In$_4$Ir$_2$Hf$_5$ (Pbam)
functional: r2SCAN
main component V$_{zz}$ of the EFG tensor at Ir: 26.2 ×10²¹ V/m²
asymmetry parameter of the electric field gradient at Ir: 0.31
absolute value of the nuclear quadrupole coupling constant of iridium: 517 MHz
Ir NQR frequency ν$_{NQR}$ (highest line): 263 MHz

Zn$_4$PtRh (C2/m)
functional: r2SCAN
main component V$_{zz}$ of the EFG tensor at Pt: -20.2 ×10²¹ V/m²
asymmetry parameter of the electric field gradient at Pt: 0.60

C13H9AuCl3N (P-1)
functional: r2SCAN+rVV10
main component V$_{zz}$ of the EFG tensor at Au: 12.3 ×10²¹ V/m²
asymmetry parameter of the electric field gradient at Au: 0.60

La2IrZnIn (P21/m)
functional: r2SCAN
main component V$_{zz}$ of the EFG tensor at Ir: 27.7 ×10²¹ V/m²
asymmetry parameter of the electric field gradient at Ir: 0.85
absolute value of the nuclear quadrupole coupling constant of iridium: 547 MHz
Ir NQR frequency ν$_{NQR}$ (highest line): 304 MHz

AuPt$_2$Ba$_2$ (Immm)
functional: r2SCAN
main component V$_{zz}$ of the EFG tensor at Pt: 36.7 ×10²¹ V/m²
asymmetry parameter of the electric field gradient at Pt: 0.58

PtRh$_6$Cr$_2$ (C2/m)
functional: r2SCAN
main component V$_{zz}$ of the EFG tensor at Pt: -7.26 ×10²¹ V/m²
asymmetry parameter of the electric field gradient at Pt: 0.06

Sn$_5$IrCa (P4/mmm)
functional: r2SCAN
main component V$_{zz}$ of the EFG tensor at Ir: 8.43 ×10²¹ V/m²
asymmetry parameter of the electric field gradient at Ir: 0.00

NiAuF5 (C2/c)
functional: r2SCAN+U
main component V$_{zz}$ of the EFG tensor at Au: -27.2 ×10²¹ V/m²
asymmetry parameter of the electric field gradient at Au: 0.44